DFT results

Task: estimate the PBEsol, for the best-conducting or the mean polarisation result for KTiO2 (R-3m) (wavelength: 633, thickness: 10).
Answer: lowest plasmon excitation energy (polarization-averaged or polarized along the best-conducting direction) 2.04 eV and interband onset energy (interband ε₂ = 1, best-conducting or average polarisation) 0.64 eV

Q: What does DFT-r2SCAN give for CsTaO2(OH)2 (P31m)?
A: The E_form is -2.1 eV atom⁻¹.